Computed values

formula	symmetry	functional	cell volume per atom [Å^3/atom]
Ca2ErTaO6	Pc	hybrid DFT (HSE06)	13